DFT results

Calculations on HfCl4 adsorbed on a full inhibitor layer of acetic acid (bound by AcOH → C2H3O2* + H*; 3.2 per nm²), less one molecule per cell, on clean C54-TiSi2(001) (1.57 nm² cell) with optB88-vdW//r²SCAN+rVV10 (remark: not checked against measurements; the slab has a lower form) yield a molecular adsorption energy, E(surface + molecule) − E(surface) − E(molecule) of -2.36 eV.
With ωB97M-V//ωB97X-D3(BJ), we obtain for gaseous W(NH3) (name: amminetungsten) a W 6s weight in the excess-electron MO of the fragmented anion of 89 %, a fraction of the fragmented anion's excess-electron orbital lying outside the occupied free-atom shells of 9 % and a spatial extent (rms radius) of the excess-electron orbital in the fragmented anion of 2.5 Å.
Calculations on the bond scission of adsorbed BHBr2 that gives BHBr* and Br* on tungsten (110) with rev-vdW-DF2 (remark: not checked against measurements) yield a Δ_rE for separately adsorbed species of -1.08 eV.
Calculations on the etch step (*N)SiF3 + HF(g) → *NH + SiF4(g) (HF breaking the last Si-N back bond, with a neighbouring group of the surface as the proton's relay; once the site has reacted with 2 HF; the site also has a dative bond to *NH2) on Si3N4 (amorphous, surface NH2: 4.3 nm⁻², surface NH: 4.3 nm⁻²) (at the Si that starts bonded to F at 1.61, F at 1.61, F at 1.63, N at 1.73 and N at 2.15 Å, whose 1.73 Å bond breaks, 1.16 nm² cell) with r²SCAN+rVV10 (remark: one patch of a glass that a learned potential made; one site of one small amorphous model; the surface is metastable, as it has a lower form) yield a pre-reaction highest occupied energy level of the slab with respect to vacuum of -4.94 eV and a lowest unoccupied level of the slab relative to the vacuum level before reaction of -0.98 eV.
Calculations on gas-phase SiCl3⁺ formation via e⁻ + B(SiCl3)Cl2 → BCl2 + SiCl3⁺ + 2e⁻ with r²SCAN-D4//ωB97X-D3(BJ) (remark: not checked against measurements) yield a thermochemical onset at 0 K of 11.37 eV.
Calculations on the vacancy–Ga complex (V_O–Ga_Zn) in monoclinic IGZO in P2/m (with its cations ordered, on the O site with 2 Ga + 2 Zn neighbours at a mean 1.99 Å, net spin 1 μB at charge +2 and 0 μB at charge +1, in a metastable form at charge +2) with HSE06 hybrid DFT (remark: one charge is never the lowest (negative U); the pair isn't bound at some charges) yield a (1+/2+) charge transition level above the VBM of 1.63 eV and a (1+/2+) charge transition level below the CBM of 1.39 eV.
With PBE0-D3(BJ)//ωB97X-D3(BJ), we obtain for the reaction SeH(CF3)(g) → SeH(g) + CF3(g) (remark: not checked against measurements) a dissociation energy at 0 K of 2.64 eV.
Calculations on the reaction Al* + F* + SiH4(g) → AlH* + SiH3F(g) at a top Al atom (originally bonded to 2 O and 2 F) on amorphous Al2O3 with 7.2 F per nm² (1.11 nm² cell) with rev-vdW-DF2//r²SCAN+rVV10 (remark: not checked against measurements; one patch of a glass that a learned potential made; the surface is metastable, as it has a lower form) yield a reaction energy of the ligand's uptake of 0.58 eV.